Computed values

* α-Al2O3 (R-3c), As on Al's site, net spin 0 μB at charge -2 and 1 μB at charge -3: HSE06 (remark: one charge is never the lowest (negative U); from an extrapolated curve; such barriers missed their lab check, and real ones can be far lower) Marcus barrier for electron capture in charge state -2 0.32 eV
* alpha-quartz SiO2 (P3221), C on O's site next to F on O's site, net spin 1 μB at charge +2 and 0 μB at charge +1, in a metastable form at charge +1: DD-r2SCAN (remark: one charge is never the lowest (negative U); a lower electronic state was found; the pair isn't bound at some charges; one vibration describes it poorly; other motions may carry the capture; such barriers missed their lab check, and real ones can be far lower) Marcus-theory energy barrier to hole capture, initial charge +1 0.37 eV
* monoclinic gallium oxide, gallium-site beryllium (BeGa), Ga sublattice position coordinated by 4 O atoms, mean separation 1.84 Å, total spin magnetization 1 μB (charge state 0), 0 μB (charge state -1): HISS (remark: the host also self-traps holes; such barriers missed their lab check, and real ones can be far lower) Marcus-theory energy barrier to hole capture, initial charge -1 0.00 eV
* cubic Y2O3 (Ia-3), Sb on Y's site, on the Y site with 6 O neighbours at a mean 2.28 Å, net spin 0 μB at charge +2 and 1 μB at charge +1: HSE06 (remark: one charge is never the lowest (negative U); such barriers missed their lab check, and real ones can be far lower) Marcus barrier for electron capture in charge state +2 0.05 eV
* β-silicon nitride, silicon–hydrogen defect pair (Si_N–Hᵢ), N sublattice position coordinated by 3 Si atoms, mean separation 1.74 Å, total spin magnetization 0 μB (charge state +2), 1 μB (charge state +1), metastable state of the +2 defect: HSE06 (remark: one charge is never the lowest (negative U); the pair isn't bound at some charges; such barriers missed their lab check, and real ones can be far lower) Marcus barrier for electron capture in charge state +2 1.17 eV, hole capture barrier E_b (classical, CCD, initial charge state q = +1) 0.00 eV, Marcus-theory energy barrier to hole capture, initial charge +1 0.00 eV
* bixbyite In2O3 (Ia-3), Sn on In's site next to a vacancy of O, on the In site with 6 O neighbours at a mean 2.19 Å, net spin 1 μB at charge +2 and 0 μB at charge +1: DD-r2SCAN (remark: one charge is never the lowest (negative U); the pair isn't bound at some charges; the host also self-traps holes; from an extrapolated curve; such barriers missed their lab check, and real ones can be far lower) Marcus-theory energy barrier to hole capture, initial charge +1 0.99 eV
* B1 magnesium oxide, magnesium-site tin (SnMg), spin magnetic moments of 1 and 0 μB in charge states +1 and 0, respectively: DD-r2SCAN (remark: one charge is never the lowest (negative U); such barriers missed their lab check, and real ones can be far lower) Marcus barrier for electron capture in charge state +1 0.39 eV
* 3C-SiC (F-43m), Cu on Si's site, net spin 3 μB at charge 0 and 2 μB at charge -1: r2SCAN (remark: the spin is unsure; such barriers missed their lab check, and real ones can be far lower) Marcus barrier for electron capture in charge state 0 0.17 eV, hole capture barrier E_b (classical, CCD, initial charge state q = -1) 0.85 eV, Marcus-theory energy barrier to hole capture, initial charge -1 0.75 eV
* InGaZnO4 (P2/m), Ga on Zn's site next to Zn on Ga's site, with its cations ordered, net spin 1 μB at charge +1 and 0 μB at charge 0, in a metastable form at charge 0: HSE06 (remark: from an extrapolated curve; such barriers missed their lab check, and real ones can be far lower) Marcus barrier for electron capture in charge state +1 1.09 eV, hole capture barrier E_b (classical, CCD, initial charge state q = 0) 0.06 eV, Marcus-theory energy barrier to hole capture, initial charge 0 0.09 eV
* rutile germanium dioxide, missing germanium atom (VGe), spin magnetic moments of 2 and 1 μB in charge states -2 and -3, respectively: HSE06 (remark: other motions may carry the capture; the carrier moves to other atoms on the way, and a lower barrier may exist; the carrier changes its orbital on the way; such barriers missed their lab check, and real ones can be far lower) Marcus-theory energy barrier to hole capture, initial charge -3 0.06 eV
* monoclinic zirconia (P2₁/c, monoclinic), zirconium-site gold (AuZr), total magnetization (μB): 1 for q = -2, 0 for q = -3, metastable minimum for q = -2: HSE06 (remark: it has rearranged away from the named sites; other motions may carry the capture; one vibration describes it poorly; such barriers missed their lab check, and real ones can be far lower) Marcus barrier for electron capture in charge state -2 0.07 eV
* monoclinic hafnium oxide (P2₁/c, monoclinic), barium–hydrogen defect pair (Ba_Hf–Hᵢ), total magnetization (μB): 1 for q = 0, 0 for q = -1, metastable minimum for q = -1: DD-r2SCAN (remark: one charge is never the lowest (negative U); the host also self-traps holes; such barriers missed their lab check, and real ones can be far lower) Marcus-theory energy barrier to hole capture, initial charge -1 0.02 eV
* anatase titanium dioxide, titanium-site iron (FeTi), spin magnetic moments of 3 and 4 μB in charge states +1 and 0, respectively: HISS (remark: the same atoms are lower as another defect; the host also self-traps holes; such barriers missed their lab check, and real ones can be far lower) Marcus-theory energy barrier to hole capture, initial charge 0 0.00 eV
* 2H-aluminum nitride, antisite aluminum on the nitrogen sublattice (AlN), spin magnetic moments of 0 and 1 μB in charge states +4 and +3, respectively: HSE06 (remark: the same atoms are lower as another defect; one charge is never the lowest (negative U); an unsure charge correction; one vibration describes it poorly; such barriers missed their lab check, and real ones can be far lower) Marcus barrier for electron capture in charge state +4 0.60 eV, hole capture barrier E_b (classical, CCD, initial charge state q = +3) 0.62 eV, Marcus-theory energy barrier to hole capture, initial charge +3 0.29 eV
* alpha-gallium nitride, lithium–zinc defect pair (LiGa–ZnGa), spin magnetic moments of 2 and 1 μB in charge states -1 and -2, respectively: HISS (remark: the pair isn't bound at some charges; such barriers missed their lab check, and real ones can be far lower) Marcus barrier for electron capture in charge state -1 0.93 eV, Marcus-theory energy barrier to hole capture, initial charge -2 0.10 eV
* wurtzite ZnO (P63mc), P on O's site, net spin 1 μB at charge +6 and 0 μB at charge +5: r2SCAN (remark: it has rearranged away from the named sites; the same atoms are lower as another defect; an unsure charge correction; one vibration describes it poorly; one charge would lose its carrier to a band; from an extrapolated curve; such barriers missed their lab check, and real ones can be far lower) Marcus barrier for electron capture in charge state +6 0.47 eV, Marcus-theory energy barrier to hole capture, initial charge +5 0.88 eV
* zinc-blende SiGe, silicon-site iridium (IrSi), ordered-alloy cell, N↑ − N↓ equivalent to 1 μB with defect charge 0 and 0 μB with defect charge -1: HISS (remark: the same atoms are lower as another defect; the spin is unsure; such barriers missed their lab check, and real ones can be far lower) Marcus barrier for electron capture in charge state 0 0.03 eV, Marcus-theory energy barrier to hole capture, initial charge -1 0.79 eV
* hexagonal La2O3 (P-3m1), Cr on La's site, net spin 4 μB at charge -1 and 5 μB at charge -2, in a metastable form at charge -1: HISS (remark: one charge is never the lowest (negative U); the spin is unsure; the host also self-traps holes; such barriers missed their lab check, and real ones can be far lower) Marcus-theory energy barrier to hole capture, initial charge -2 2.40 eV
* diamond (carbon), tin–hydrogen defect pair (Sn_C–Hᵢ), spin magnetic moments of 0 and 1 μB in charge states +1 and 0, respectively: HISS (remark: the pair isn't bound at some charges; other motions may carry the capture; one vibration describes it poorly; such barriers missed their lab check, and real ones can be far lower) Marcus-theory energy barrier to hole capture, initial charge 0 0.55 eV
* zinc-blende ZnSe, missing selenium atom (VSe), spin magnetic moments of 1 and 0 μB in charge states +1 and 0, respectively: HSE06 (remark: one charge is never the lowest (negative U); one vibration describes it poorly; from an extrapolated curve; such barriers missed their lab check, and real ones can be far lower) Marcus barrier for electron capture in charge state +1 0.01 eV, hole capture barrier E_b (classical, CCD, initial charge state q = 0) 0.03 eV, Marcus-theory energy barrier to hole capture, initial charge 0 0.02 eV
* HfZrO₄ (HZO) (Pc, monoclinic), hafnium-site iron (FeHf), spin magnetic moments of 6 and 5 μB in charge states 0 and -1, respectively: DD-r2SCAN (remark: the same atoms are lower as another defect; the spin is unsure; the carrier changes its orbital on the way; the host also self-traps holes; such barriers missed their lab check, and real ones can be far lower) Marcus-theory energy barrier to hole capture, initial charge -1 0.00 eV